Formula	System	Functional	Remark	Estimated outward kinetic energy of the ejected O atom after a recoil of 10.56 eV [eV]	Estimated outward kinetic energy of the ejected O atom after a recoil of 11.14 eV [eV]	Estimated outward kinetic energy of the ejected O atom after a recoil of 12.39 eV [eV]
clean Al(110) surface after addition of 6.7 O/nm²	recoil ejection of O from the surface, primary knock-on atom O in the topmost position, 2 O–Al bonds to the slab, directed along the normal toward vacuum, 0.90 nm² cell, 0 K	r2SCAN molecular dynamics	not checked against measurements	0.84	1.62	3.01